Simulation summary

monoclinic (P21/c) ZrO2 with Sc on 6.25% of the cation sites and Cl on 3.12% of the anion sites, stress-free, one quasi-random Zr30Sc2O62Cl2 cell / HSE06 hybrid DFT (remark: not checked against measurements) / smallest pseudocubic lattice constant: 5.162 Å / pseudocubic lattice parameter b_pc, with a_pc ≤ b_pc ≤ c_pc: 5.248 Å / pseudocubic long-axis length: 5.288 Å